First-principles data

sodalite-type C4A3, point defect La(Ca)
functional: r2SCAN with HSE06 band edges
remark: further charges may be stable
N_unpaired (q = +1): 0.00
N_unpaired (q = 0): 1

B2Cu2S3Se (space group C2, #5), point defect V(Se)
functional: r2SCAN with HSE06 band edges
N_unpaired (q = +2): 0.00
N_unpaired (q = 0): 0.00
N_unpaired (q = -1): 1
N_unpaired (q = -2): 0.00

AgGaSiS4 (space group I-4), Ag vacancy
functional: r2SCAN with HSE06 band edges
remark: further charges may be stable
N_unpaired (q = 0): 1
N_unpaired (q = -1): 0.00

bismuth telluride iodide (BiTeI) (space group P21/m, #11), point defect Te(Bi)
functional: r2SCAN+rVV10 with HSE06 band edges
N_unpaired (q = +1): 0.00
N_unpaired (q = 0): 1
N_unpaired (q = -1): 0.00
N_unpaired (q = -3): 0.00

Li2CdSnS4 (space group Pmn21), Sb on Sn's site
functional: r2SCAN with HSE06 band edges
N_unpaired (q = +1): 0.00
N_unpaired (q = 0): 1
N_unpaired (q = -1): 0.00

Hf3O8Zr (space group P-1, #2), point defect Nb(Zr)
functional: r2SCAN with HSE06 band edges
N_unpaired (q = +1): 0.00
N_unpaired (q = 0): 1
N_unpaired (q = -1): 2

α-trisilicon tetranitride, point defect Li(Si), 6c site (0.08, 0.51, 0)
functional: r2SCAN with HSE06 band edges
N_unpaired (q = +3): 0.00
N_unpaired (q = +2): 1
N_unpaired (q = +1): 0.00
N_unpaired (q = 0): 1
N_unpaired (q = -1): 0.00
N_unpaired (q = -2): 1

IGZO (ZnInGaO4) (space group R3m, #160), point defect Ti(In)
functional: r2SCAN with HSE06 band edges
remark: further charges may be stable
N_unpaired (q = +1): 0.00
N_unpaired (q = 0): 1

2H-CuO2Y (space group P63/mmc, #194), point defect C(O)
functional: r2SCAN with HSE06 band edges
remark: further charges may be stable
N_unpaired (q = 0): 2
N_unpaired (q = -1): 1
N_unpaired (q = -2): 0.00

As4Ba3Si2 (space group C2/c, #15), point defect N(As), 8f (0.25, 0.2, 0.29)
functional: r2SCAN+rVV10 with HSE06 band edges
N_unpaired (q = +1): 1
N_unpaired (q = 0): 0.00

BiAl2Se4 (space group P4/nnc), Cl on Se's site
functional: r2SCAN+rVV10 with HSE06 band edges
N_unpaired (q = +1): 0.00
N_unpaired (q = 0): 1
N_unpaired (q = -1): 0.00

BrCuO2Sr2 (space group R-3m, #166), point defect H(i)
functional: r2SCAN with HSE06 band edges
N_unpaired (q = +1): 0.00
N_unpaired (q = 0): 1
N_unpaired (q = -1): 0.00

Al2As3K3 (space group P21/m, #11), point defect V(K), Wyck. 2e, frac. coords [0.36, 0.25, 0.93]
functional: r2SCAN+rVV10 with HSE06 band edges
remark: further charges may be stable
N_unpaired (q = 0): 1
N_unpaired (q = -1): 0.00

As2O5 (space group P41212), Si on As's site, site 4a at 0.72 0.72 0
functional: r2SCAN with HSE06 band edges
remark: further charges may be stable
N_unpaired (q = 0): 1
N_unpaired (q = -1): 0.00

ferroelectric orthorhombic zirconium oxide, point defect K(Zr)
functional: r2SCAN with HSE06 band edges
N_unpaired (q = +3): 0.00
N_unpaired (q = +1): 0.00
N_unpaired (q = 0): 1
N_unpaired (q = -1): 0.00
N_unpaired (q = -2): 1
N_unpaired (q = -3): 0.00

4H-carborundum, point defect Ga(C), 2b site (1/3, 2/3, 0.44)
functional: r2SCAN with HSE06 band edges
remark: further charges may be stable
N_unpaired (q = +3): 2
N_unpaired (q = 0): 1
N_unpaired (q = -1): 0.00

CuMgVO4 (space group Cmcm), Mg on V's site
functional: r2SCAN with HSE06 band edges
remark: further charges may be stable
N_unpaired (q = 0): 1
N_unpaired (q = -1): 2
N_unpaired (q = -2): 1
N_unpaired (q = -3): 0.00

Mg2Mo3O8 (space group P63mc, #186), point defect Mo(i)
functional: r2SCAN with HSE06 band edges
remark: further charges may be stable
N_unpaired (q = +5): 1
N_unpaired (q = +4): 2
N_unpaired (q = +3): 3
N_unpaired (q = +2): 0.00

In7GaP8 (space group F-43m), interstitial P
functional: r2SCAN+rVV10 with HSE06 band edges
N_unpaired (q = +1): 0.00
N_unpaired (q = 0): 1
N_unpaired (q = -1): 0.00

GaN3Sr3 (space group P63/m, #176), point defect Ga(i)
functional: r2SCAN with HSE06 band edges
remark: further charges may be stable
N_unpaired (q = +3): 0.00
N_unpaired (q = +2): 1
N_unpaired (q = +1): 0.00

Ba4O10Sn3 (space group I4/mmm, #139), point defect V(Ba), Wyck. 4e, frac. coords [0, 0, 0.3]
functional: r2SCAN with HSE06 band edges
remark: further charges may be stable
N_unpaired (q = +2): 0.00
N_unpaired (q = -1): 1
N_unpaired (q = -2): 0.00

Li3NbO4 (space group P2/c), interstitial Li
functional: r2SCAN with HSE06 band edges
remark: further charges may be stable
N_unpaired (q = +1): 0.00
N_unpaired (q = 0): 1

CdCu2S2Se2Sn (space group C2, #5), point defect Sb(Sn)
functional: r2SCAN with HSE06 band edges
N_unpaired (q = +1): 0.00
N_unpaired (q = 0): 1

Al2Se2Te (space group I41md, #109), point defect Cr(Al)
functional: r2SCAN+rVV10 with HSE06 band edges
N_unpaired (q = +1): 2
N_unpaired (q = 0): 3
N_unpaired (q = -1): 4
N_unpaired (q = -2): 5